DFT results

| crystal | system | method | remark | binding energy (positive if bound) relative to interstitial H 7.2 Å into the 4H-SiC (Fermi level at the VBM of 4H-SiC) [eV] | binding energy (positive if bound) relative to interstitial H 7.2 Å into the 4H-SiC (Fermi level at mid-gap of 4H-SiC) [eV] | binding energy (positive if bound) relative to interstitial H 7.2 Å into the 4H-SiC (Fermi level at the CBM of 4H-SiC) [eV] |
|---|---|---|---|---|---|---|
| H added to a threefold-coordinated Si atom (bonded to three C) near the interface of SiO₂ with the polar surfaces of 4H-SiC (model 2) | 0.8 Å into the 4H-SiC from interface 1, the Si face, (0001), of 4H-SiC against SiO2 | HSE | one site in one model; a lower structure may be missing; this method missed its lab check | 0.25 | 3.38 | 2.43 |